First-principles data

r2SCAN+U gives FeO₆Pm₃ (space group Cmc2₁) a mean Bader basin volume V_Bader of Pm of 16.0 Å3, a mean Bader basin volume V_Bader of Fe of 10.3 Å3 and a mean Bader basin volume V_Bader of O of 14.7 Å3.
r2SCAN+U gives Ca₂Fe₃O₈ (space group P-1) a mean Bader basin volume V_Bader of Ca of 12.2 Å3, a mean Bader basin volume V_Bader of Fe of 7.0 Å3 and a mean Bader basin volume V_Bader of O of 13.6 Å3.
r2SCAN meta-GGA predicts that Pt2MnIn (space group Pmmn) has a mean Bader basin volume V_Bader of Pt of 20.1 Å3, a mean Bader basin volume V_Bader of Mn of 10.7 Å3 and a mean Bader basin volume V_Bader of In of 14.2 Å3.
r2SCAN meta-GGA predicts that B₄Mo₃V₃ (space group Amm2) has a mean Bader basin volume V_Bader of V of 9.4 Å3, a mean Bader basin volume V_Bader of Mo of 13.2 Å3 and a mean Bader basin volume V_Bader of B of 9.4 Å3.
r2SCAN+rVV10 predicts that SeSi₃Te₃Y₈ (space group R-3m) has a mean Bader basin volume V_Bader of Y of 19.3 Å3, a mean Bader basin volume V_Bader of Si of 36.1 Å3, a mean Bader basin volume V_Bader of Te of 41.1 Å3 and a mean Bader basin volume V_Bader of Se of 32.7 Å3.
r2SCAN meta-GGA predicts that Mg₄NiSb (space group Immm) has a mean Bader basin volume V_Bader of Mg of 8.4 Å3, a mean Bader basin volume V_Bader of Ni of 36.2 Å3 and a mean Bader basin volume V_Bader of Sb of 54.8 Å3.
r2SCAN meta-GGA predicts that indium oxyhydroxide (space group P2₁3) has a mean Bader basin volume V_Bader of In of 11.8 Å3, a mean Bader basin volume V_Bader of O of 12.6 Å3 and a mean Bader basin volume V_Bader of H of 1.2 Å3.
r2SCAN meta-GGA predicts that AgBa₃Sr (space group P2₁/m) has a mean Bader basin volume V_Bader of Ba of 49.5 Å3, a mean Bader basin volume V_Bader of Sr of 62.6 Å3 and a mean Bader basin volume V_Bader of Ag of 56.7 Å3.